DFT results

[r²SCAN] cubic AcRuO3 (actinium ruthenium oxide) (Pm-3m): E_f = -2.30 eV per atom
[r2SCAN+U] Fe2TcO5 (C2/c): site magnetic moment (max.) = 3.86 μB, volume magnetization μ0M = 0.00 T, ferromagnetic stabilization energy relative to the lowest competing magnetic order = -254 meV per magnetic atom
[r2SCAN+U] rhombohedral CuMoO3 (copper molybdenum oxide) (R-3c): altermagnetic (AM) stabilisation energy ΔE = min(E_non-AM) − min(EAM) = -172.2 meV per magnetic atom
[r2SCAN+rVV10] tetragonal Mn2InTiTe5 (manganese indium titanium telluride) (P4/mmm): E_f = -0.30 eV per atom
[r2SCAN+rVV10] BiGeTe3 (R-3): atomic volume = 33.9 Å^3/atom
[HSE] tetragonal rubidium niobate (P4mm): calculated bandgap energy = 3.06 eV
[diffusion Monte Carlo on cohesion (with LDA's fixed nodes)] orthorhombic barium silicide: diffusion Monte Carlo cohesive energy = 4.11 eV per atom
[r²SCAN] orthorhombic IrPtInSb (iridium platinum indium antimonide) (Pmn21): net magnetic moment μ = 0.00 μ_B/atom
[r²SCAN] orthorhombic zirconium monogermanide (Cmcm), spin polarization neglected: atomic volume = 18.8 Å^3/atom
[r²SCAN] Sr3CoNbN4 (P-42m): mass density = 4.60 g/cm^3, formation energy with respect to competing phases = 240 meV atom⁻¹, crystal binding energy relative to isolated atoms = 4.79 eV per atom, DOS at EF = 0.10 per eV per atom
[r²SCAN] Sr2ScCrAsO3 (P4/nmm): site magnetic moment (max.) = 3.11 μB, volume magnetization μ0M = 0.00 T, spin polarization ratio at the Fermi energy (absolute value) = 0.00 %, ferromagnetic stabilization energy relative to the lowest competing magnetic order = -198 meV per magnetic atom
[HSE] trigonal tungstia (P31c): calculated lowest direct bandgap = 3.71 eV, calculated band gap in the presence of spin-orbit coupling = 3.49 eV [experiment: WO3 (P21/c): smallest direct gap 3.5 eV (direct optical gap, photoelectrochemical), band gap 2.6 eV (n-type)]
[r2SCAN+U] BaCu2Ni2F12 (Pn-3), (100) surface: γ_surf = 0.53 J/m2
[r2SCAN+U] orthorhombic iron dioxide (Ima2) (remark: the magnetic order is undecided): net magnetic moment μ = 0.00 μ_B/atom
[r²SCAN] cubic Nb3Fe3C (niobium iron carbide) (Fd-3m), temperature: 300: four-phonon contribution to the total scattering rate of heat-carrying phonons at 300 K (BTE, r2SCAN) = 4.0 %, r2SCAN BTE mean free path Λ50 at 50% thermal conductivity accumulation at 300 K = 82.8 nm
[r2SCAN+rVV10] monoclinic ZrZnBi2 intermetallic (P2/m): E_f = -0.26 eV per atom